Computed values

compound; symmetry; method; remark; result
cubic Sc-Rh-Al compound Sc6Rh7Al16; Fm-3m; r²SCAN+rVV10; -; mean atomic volume 15.9 Å³ per atom
orthorhombic gadolinium gallium oxide Gd3GaO(100) surface; Pnma; DFT-r2SCAN; on (100), nearest to Gd; DFT-r2SCAN reaction barrier for H2 dissociation starting from the free molecule and clean surface 0.015 eV